Calculated properties

Crystal & Case & Method & Remark & Solute segregation energy, referenced to a substitutional site in bulk Mo (negative values favour segregation) [eV] \\
\hline
Ag at the [001] Σ13 (510) symmetric tilt grain boundary in bcc Mo & replacing molybdenum 1.6 Å from the grain-boundary plane, one solute atom for every 0.76 nm² & r²SCAN & this method missed its lab check & -0.37 \\